1. TbAuCu₄ (F4̄3m, cubic), with the lattice vectors of UAuCu₄: PBEsol mean distance to the nearest neighbour 2.614 Å, mean distance from the Tb site to its 16 nearest neighbours 2.944 Å
2. ZrCo6Si6 (P6/mmm), +2.25% shear strain between [1-100] and [0001]: r2SCAN mean distance to the nearest neighbour 2.334 Å, shortest distance from Zr to its first shell of neighbours 2.572 Å, longest distance from Zr to its first shell of neighbours 3.103 Å